| crystal | case | functional | remark | result |
|---|---|---|---|---|
| N in place of one Ru atom 0.3 Å below the Ru(10-11) surface | N relaxes off the site | rev-vdW-DF2 | - | vertical position of N above the clean surface's outermost atoms 0.58 Å; displacement Δr of N from its nominal lattice site 2.14 Å; N–Ru NN distance 1.95 Å; Bader charge of the nitrogen atom -0.86 e; largest host-lattice atomic displacement u_max 0.15 Å |
| hydroxylated (1̄11) surface of monoclinic ZrO₂, with 4.5 bridging OH groups per nm² | reaction O-H* + Zr(NMe2)4 → O-Zr(NMe2)3* + HNMe2 (Zr(NMe2)4 = tetrakis(dimethylamido)zirconium) at a full inhibitor layer of acetic acid (bound by AcOH + OH* → C2H3O2* + H2O; 4.5 per nm²), less one molecule per cell,, slab cell with a surface area of 1.33 nm² | r²SCAN+rVV10 | not checked against measurements; an unconfirmed saddle | ΔE‡ relative to the separated reactants -1.10 eV; energy barrier with respect to the adsorbed state 0.03 eV; ΔE‡ shift of the TS level by the inhibitor (inhibited − uninhibited, best site on each) 1.48 eV |
| inward migration of atomic fluorine at the (111) surface of rhodium | 1.8 F atoms/nm², from its most stable site on the surface to that 2.15 to 4.3 Å deep | rev-vdW-DF2 + harmonic transition-state theory | not checked against measurements; the saddle leads to a state with a displaced host atom | log₁₀(k/s⁻¹) at 200 °C -60.9; log₁₀(k/s⁻¹) at 300 °C -48.2; log₁₀(k/s⁻¹) at 400 °C -39.3 |
| α-cristobalite SiO2(101) with 4.9 single silanols per nm² | C atom (in a molecule with no bond to the surface; bonded to H, C and N; one of 2 alike) of intact adsorbed imidazole, coverage 0.61 per nm² | HSE06 ΔSCF on r²SCAN+rVV10 geometries | not checked against measurements | core-level C 1s binding-energy shift (relative to C bonded to H, C and N in gaseous imidazole, 1.37 and 1.37 Å from its heavy neighbours) -0.06 eV |